Relaxed structures from a DFT study of the aqueous cleavage of the Ge-H bond of GeH2(SiH3)-H (a cluster model of SiGe) by HF with H3O⁺; 3 further explicit waters, its parts already together

They can include metastable forms and fragments. Learned potentials proposed many of the starting structures.

The reactants' complex (1 F, 1 Ge, 16 H, 4 O and 1 Si atoms, charge +1, singlet), relaxed in B3LYP-D4 in a continuum of water:
23
pbc="F F F"
Si -0.132 1.173 -1.912
Ge -2.412 1.259 -1.196
H -2.525 1.872 0.216
F 3.036 -0.989 0.504
O -0.302 0.656 2.002
O 2.031 1.146 1.458
O -0.978 -1.696 0.828
O 1.393 -2.582 -0.092
H -0.063 1.047 -3.391
H 0.56 0.01 -1.306
H 0.585 2.412 -1.509
H -3.263 2.113 -2.156
H -3.014 -0.162 -1.146
H 2.284 -1.711 0.218
H -0.908 1.339 1.668
H 2.092 1.857 0.795
H -0.586 -0.193 1.569
H 0.964 0.944 1.674
H 2.443 0.316 1.053
H -1.396 -2.319 1.444
H -1.634 -1.557 0.123
H 1.333 -2.659 -1.059
H 0.495 -2.275 0.217

The products' complex (1 F, 1 Ge, 16 H, 4 O and 1 Si atoms, charge +1, singlet), relaxed in B3LYP-D4 in a continuum of water:
23
pbc="F F F"
Si 1.761 0.472 -1.277
Ge 2.676 -1.349 -0.017
H -0.125 -2.675 -1.613
F 2.004 -1.123 1.685
O -1.952 -1.012 0.247
O -2.214 1.571 -0.707
O -0.522 2.208 1.378
O -0.42 -0.22 2.101
H 2.352 0.414 -2.637
H 2.133 1.743 -0.612
H 0.29 0.336 -1.352
H 4.188 -1.31 0.25
H 2.183 -2.762 -0.362
H 0.502 -0.57 1.975
H -0.766 -2.794 -2.008
H -1.499 -1.568 -0.409
H -2.108 -0.147 -0.204
H -3.103 1.96 -0.729
H -1.841 1.739 -1.589
H -1.155 2.121 0.624
H -0.95 2.801 2.016
H -1.023 -0.633 1.358
H -0.412 0.797 1.883
